Calculated properties

ordered MgS0.25Te0.75 (R3m, #160)
functional: PBEsol
density: 3.494 g/cm³
mean distance to the nearest neighbour: 2.652 Å
lattice constant a: 4.403 Å
lattice constant c: 43.48 Å
mean distance from the Mg site to its 4 nearest neighbours: 2.709 Å

Ca2CuInO3S (P4/nmm, #129)
functional: HSE06
density: 4.613 g/cm³
mean distance to the nearest neighbour: 2.212 Å
lattice constant a: 4.042 Å
lattice constant c: 14.92 Å
mean distance from the Ca site to its first shell of neighbours: 2.384 Å